With r2SCAN, we obtain for an isolated La impurity in D022 titanium trialuminide (I4/mmm) (remark: it replaces Ti; with a chemical potential of -1.72 eV for the replaced atom) an E_sol relative to the pure solute element of 1.18 eV. Calculations on an isolated As impurity in B2 Mg1 Ni3 (P6422) with r2SCAN (remark: it replaces B; with a chemical potential of -0.82 eV for the replaced atom) yield an E_sol relative to the pure solute element of 0.98 eV. With r2SCAN, we obtain for a dilute boron dopant on a silicon site in Ga1 Ru5 Sc2 Si2 (P4/mbm) (remark: with a chemical potential of -1.9 eV for the replaced atom) an E_sol relative to the pure solute element of -1.19 eV. With r2SCAN, we obtain for an isolated S impurity in rock salt zirconium(IV) carbide (Fm-3m) (remark: it replaces C; with a chemical potential of -1.29 eV for the replaced atom) an E_sol relative to the pure solute element of -2.77 eV. Calculations on a dilute Cu solute in CoRu7 (P-6m2) with r2SCAN (remark: it replaces Co; with a chemical potential of 0.0 eV for the replaced atom) yield an E_sol relative to the pure solute element of 0.49 eV. Calculations on a dilute Co solute in AlTiN2 (P4/mmm) with r2SCAN (remark: it replaces Al; with a chemical potential of -2.23 eV for the replaced atom) yield an E_sol relative to the pure solute element of -1.40 eV. Calculations on an isolated Ga impurity in tau7-Fe2Al3Si3 with r2SCAN (remark: it replaces Si; with a chemical potential of 0.0 eV for the replaced atom) yield an E_sol relative to the pure solute element of 0.26 eV. Calculations on an isolated Mn impurity in Ga1 Hf1 Rh1 (P-62m) with r2SCAN (remark: it replaces Rh; with a chemical potential of -1.41 eV for the replaced atom) yield an E_sol relative to the pure solute element of 0.20 eV. With r2SCAN, we obtain for an isolated Pt impurity in oP10-chromium tetraboride (remark: it replaces Cr; with a chemical potential of -1.36 eV for the replaced atom) an E_sol relative to the pure solute element of 2.24 eV. Calculations on an isolated Ni impurity in B2 CuZn with r2SCAN (remark: it replaces Cu; with a chemical potential of -0.04 eV for the replaced atom) yield an E_sol relative to the pure solute element of -0.26 eV. Calculations on an isolated Ge impurity in Cu2 Hg1 Sn1 Te4 (I-42m) with r2SCAN+rVV10 (remark: it replaces Sn; with a chemical potential of -0.5 eV for the replaced atom) yield an E_sol relative to the pure solute element of -0.11 eV. With r2SCAN, we obtain for an isolated Au impurity in florenskyite (TiFeP) (remark: it replaces P; with a chemical potential of -2.33 eV for the replaced atom) an E_sol relative to the pure solute element of 1.18 eV.